According to RPBE-D3//r2SCAN+rVV10, GaMe3 adsorbed on GaN(0001), with three Cl for every four top Ga atoms (coverage 0.95 per nm², reacted: split into GaC2H6Cl (with Cl from the surface, unbound) and CH3 (on Ga), 1 Ga-C bond opened) (remark: not checked against measurements; the slab has an unscreened polarization field; other products may be lower) has an adsorption energy with surface reaction, referenced to the gas-phase molecule (exothermic negative) of -0.89 eV.
According to ωB97M-V//r2SCAN+rVV10, XeF2 on the 2×1 Ge(100) surface, each dimer half OH- and half H-terminated, with the OH ends all on one side of the row (coverage 0.78 per nm², reacted: split into Xe (unbound) and 2 × F (on Ge), 2 Xe-F bonds opened) (remark: not checked against measurements; other products may be lower) has an adsorption energy with surface reaction, referenced to the gas-phase molecule (exothermic negative) of -6.00 eV.
At the HSE06-D3//r2SCAN+rVV10 level, ClF3 on fluorinated bixbyite In2O3(111) (3.4 bridging F/nm²) (coverage 0.56 per nm², reacted: split into FCl (on O) and 2 × F (on In), 2 Cl-F bonds opened) (remark: not checked against measurements; other products may be lower) shows an adsorption energy with surface reaction, referenced to the gas-phase molecule (exothermic negative) of -2.75 eV.